Computed values

formula	space group	functional	remark	result
AsBiSe2Te	R-3m	mBEEF	-	mean electron mass 0.14 electron masses
Co2Fe5Ni	Cmm2	DFT (LDA)	doubtful: it includes the strain energy of another functional's geometry	energy of formation 0.1 eV per atom